First-principles data

an isolated pair of neutral C and Xe atoms, lowest electronic state found, head-on collision, by centre-of-mass energy
functional: scalar-relativistic MP2
remark: not checked against measurements
minimum interatomic separation R_min in a collision at 1000 eV: 0.4404 angstrom
minimum interatomic separation R_min in a collision at 3000 eV: 0.2776 angstrom